DFT results

Task: estimate the DFT-r2SCAN result for B on O's site in Si2ON2 (space group Cmc21).
Answer: nearest-neighbor B-O distance (charge state +3) 1.44 Å, B dopant offset from the lattice site at q = +3 2.20 Å, nearest-neighbor B-O distance (charge state +1) 1.46 Å, B dopant offset from the lattice site at q = +1 1.07 Å, nearest-neighbor B-Si distance (charge state 0) 1.90 Å and B dopant offset from the lattice site at q = 0 0.50 Å

Q: What does PBE0-D3(BJ)//ωB97X-D3(BJ) give for the gas-phase electron–RuOF4 collision process yielding the RuOF3⁺ fragment ion, a neutral F atom and 2 free electrons (remark: not checked against measurements)?
A: The thermodynamic threshold energy at 0 K is 13.68 eV.

Q: What does HSE06 ΔSCF give for an O atom (bonded to 1 Al at 1.82 Å and 2 Ga at 1.84 to 1.89 Å; 0.3 Å into the amorphous InGaZnO4 from the interface) in a stack of bilayer of a-Al2O3 on top of a-InGaZnO4 (remark: atoms' shifts narrowly missed their lab check; one small model of the interface)?
A: The ΔBE(O 1s) vs. the amorphous InGaZnO4 interior mean is 0.02 eV.

Task: estimate the DFT-PBEsol result for wurtzite-type AlN with indium substituted on 16.7% and yttrium on 16.7% of the cation sites (relaxed lattice parameters and positions (zero stress), one Al32In8Y8N48 SQS, no configurational averaging).
Answer: static relative permittivity ε_r normal to c at constant strain 10.31 and ε_∥(0) for E ∥ c at fixed strain 12.46